DFT results

| crystal | case | functional | remark | lower limit of log10(uptake rate on TiN(100) / uptake rate on SiO2) at 350 °C | upper-bound log10 uptake-rate ratio TiN(100)/SiO2 at 350 °C |
|---|---|---|---|---|---|
| bare TiN(100) versus amorphous SiO2 with 4.1 OH per nm² | initial uptake of RuO4 after the inhibitor 1,3-dimethylimidazol-2-ylidene (100 Pa; a full layer wherever it stays), precursor at 10 Pa | transition-state theory on r2SCAN+rVV10 (no better than guessing on published processes) | this method missed its lab check on sticking probabilities; first steps on ideal surfaces, not a film's selectivity; one patch of a glass that a learned potential made; the limits are for a further step that takes 1 s or no time; the slab has a lower form; this approach missed its lab check on selectivity; uptake on SiO2 may be too high; uptake on TiN(100) is rough | 9.1 | 21.1 |